Simulation summary

one Pb atom on a free-standing pristine HfSe₂ monolayer with the octahedral 1T structure / RPBE on r2SCAN+rVV10 geometries (remark: not checked against measurements; may not be converged; assumes that the spin changes freely) / through-plane migration barrier across the sheet from the landing site: 3.84 eV
Sn adatom on free-standing O-doped 1H-MoS₂ monolayer (one upper-face S replaced by O) / r2SCAN+rVV10 (remark: not checked against measurements; assumes that the spin changes freely) / Eb(top→bottom) through the sheet, referenced to the landing site: 5.94 eV / energy barrier for penetration through the sheet from below, measured from the landing site: 5.74 eV